DFT (r2SCAN) gives Si-site C at the coincidence heterointerface of CoSi2(111) (Si termination) with TaN(0001) (WC prototype, Ta termination) (1 solute per 0.86 nm², 7:12 surface unit cell match, twist angle 10.9°, TaN strain -2.2% and -2.2%) (remark: not checked against measurements; an idealized interface, with no sites tried inside the TaN; the conductor would break within itself first) an energy of segregation to the TaN free surface created by fracture, from a substitutional site in bulk CoSi2 (negative if exothermic) of -1.95 eV.
DFT (r2SCAN) predicts that an atom of carbon in place of silicon at the coincidence boundary between (0001)-oriented titanium and the Si-terminated (111) face of CoSi2 (area per solute 0.86 nm², surface cell ratio 7:12, relative rotation 10.9°, residual Ti strain -2.2% / -2.2%) (remark: not checked against measurements; an idealized interface, with no sites tried inside the Ti; the partner has distorted; the fracture surfaces are metastable; the host has moments that may be an artifact; the interface was relaxed in a higher electronic state; a lower, rearranged form isn't counted; the conductor would break within itself first) has a free-surface segregation energy from a substitutional site in bulk CoSi2 (negative if bound) (solute on the Ti fracture surface) of -2.37 eV.